Calculated properties

| compound | symmetry | theory | volume [Å³/atom] |
|---|---|---|---|
| La<sub>2</sub>Ti<sub>2</sub>Ta<sub>2</sub>N<sub>5</sub> | R-3m | DFT-r2SCAN | 13.0 |